DFT results

When HgZnSi2P4 (space group I-4) is calculated with HLE16, the me* is 0.32 m_e.
We ran SCAN on NiPt2Sc (space group P4/mmm) and found that its DOS within ~0.2 eV of EF is 0.441 states/eV per atom, its Fermi-surface average of vF is 3.919 10⁵ m/s, its spin polarization near EF is -65.72 % and its maximum local spin moment is 0.638 μB.
We ran DFT (PBEsol) on Cu2TaScCa (space group I-4m2) and found that its polycrystalline shear modulus in the Voigt-Reuss-Hill approximation is 19.47 GPa, its Hill-averaged Young's modulus is 54.16 GPa, its stiffness matrix element C11 is 113.8 GPa, its stiffness matrix element C12 is 58.87 GPa, its stiffness matrix element C13 is 77.02 GPa and its stiffness matrix element C33 is 92.12 GPa.
We ran DFT (PBEsol) on NbSr2O4 (space group I4/mmm) (under 10 GPa) (remark: without LO-TO splitting) and found that its ω_max(Γ) is 728 cm⁻¹.
We ran DFT (r2SCAN) on Al2Ga2AsP2Sb (space group Cmm2) and found that its me* is 0.18 m_e.
We ran DFT (r2SCAN) on La2ZnSi (space group Amm2) (on the lattice of La2AlSi) and found that its DOS within ~0.2 eV of EF is 0.849 states/eV per atom, its Fermi-surface average of vF is 2.319 10⁵ m/s, its Drude plasma energy ħω_p averaged over directions is 2.090 eV and its direction-averaged ρλ is 32.52 10⁻¹⁶ Ω m².
We ran r2SCAN+D3(BJ) on Mo2WSe6 (space group Cm) (at 1 GPa) (remark: without LO-TO splitting) and found that its ω_max(Γ) is 348 cm⁻¹.
We ran TASK on Hf2PtS6 (space group P-3m1) (+2% uniaxial strain along [11-20], other dimensions held) and found that its calculated energy band gap is 1.50 eV.
We ran rev-vdW-DF2 on SnCuAuMg (space group F-43m) and found that its cell volume per atom is 18.1 Å^3/atom.
When Pt2Au (space group P-3m1) is calculated with DFT (PBEsol), the cell volume per atom is 15.6 Å^3/atom.
When SnCdMgS3 (space group P3m1) is calculated with DFT (r2SCAN), the hole conductivity effective mass (directional harmonic mean) is 0.570 m_e.
We ran GFN1-xTB (tight binding) on BN (space group F-43m) and found that its calculated energy band gap is 9.76 eV. As measured, it has a band gap of 6.4 eV (zincblende, 300 K).
We ran r2SCAN+D3(BJ) on HfCdAu2Se2Te2 (space group Fmm2) and found that its me* is 0.51 m_e.
We ran hybrid DFT (HSE06) on cubic Pt3Al and found that its wavenumber of the lowest-lying optical phonon at the Brillouin zone centre (negative if imaginary) is 105.8 cm⁻¹.
We ran DFT (PBEsol) on BaLaPd2Sb2 (space group P-3m1) and found that its DOS within ~0.2 eV of EF is 0.431 states/eV per atom, its polycrystalline shear modulus in the Voigt-Reuss-Hill approximation is 25.29 GPa, its Hill-averaged Young's modulus is 67.75 GPa, its stiffness matrix element C11 is 128.0 GPa, its stiffness matrix element C12 is 91.43 GPa and its stiffness matrix element C13 is 37.97 GPa.
When ZnBa2F6 (space group P-3m1) is calculated with DFT (r2SCAN), the wavenumber of the lowest-lying optical phonon at the Brillouin zone centre (negative if imaginary) is -29.42 cm⁻¹, the direction-averaged optical dielectric constant is 2.574, the mean long-wavelength refractive index is 1.604 and the optical birefringence (extraordinary minus ordinary) is -0.002.